Cd3Cu3P4 in P-42m, at a pressure of 6 GPa by DFT (LDA) → cell volume per atom 17 Å³/atom
BaSc2ZrO6 in I-42m by DFT-PBEsol → a-axis lattice constant 5.593 angstrom, c-axis lattice parameter 8.154 angstrom, density 5.397 g/cm³, mean nearest-neighbour distance 2.140 angstrom
LiAlCl2Br2 in Cm by PET-OMAD-S+D3(BJ) (machine-learned potential) → enthalpy of formation -1.6 eV/atom
PbSiO4 in I-4 by DFT-PBEsol → min. optical phonon freq. at Γ (imag. as negative) 114.8 cm⁻¹
Ga4TeSeS2 in P3m1 by HSE06@PBE → theoretical Eg (direct) 1.047 eV
cubic perovskite strontium zirconate, at a pressure of 1.5 GPa by revPBE → theoretical Eg 3.4 eV
Si2As2O in Cmc21, -2.25% (100) biaxial strain, out-of-plane dimension fixed by DFT-PBEsol → theoretical Eg 0.8 eV
WMoS4, nanosheet, in-plane uniaxial ε = +1%, ⊥ shortest lattice translation by DFT-PBEsol → ionization potential 5.9 eV
CoPtCu2 in P4mm by EAM (force field) → min. optical phonon freq. at Γ (imag. as negative) 100.5 cm⁻¹
Zr2Cd in I4/mmm, in the Zr2Ag lattice by DFT-PBEsol → mean nearest-neighbour distance 3.006 angstrom, mean bond length between the Cd site and its 12 nearest neighbours 3.072 angstrom
Au2CuIn3Sn6 in Cm by DFT-PBEsol → cell volume per atom 25 Å³/atom
KLiTaNbO6 in R3 by revTPSS → harmonic mean of the directional hole effective masses 1.761 m0